ScHfNb$_{2}$C$_{4}$ (R3m) / r²SCAN / E$_{form}$ -0.8 eV/atom